molybdenum titanium carbide MoTiC₂ (No. 156); DFT (PBEsol); formation energy: -0.10 eV per atom